DFT results

[PET-OMat-S (machine-learned potential)] Mg2SiO4 (magnesium orthosilicate) (Cmc2_1, No. 36), Ru_Mg center (4-fold site), 1 out of 12: substitution energy E_sub = 6.22 eV
[MACE-MPA-0 (machine-learned potential)] YP5 (yttrium pentaphosphide) (P2_1/m, No. 11), Ca_Y center, 1 out of 6: substitution energy E_sub = 1.09 eV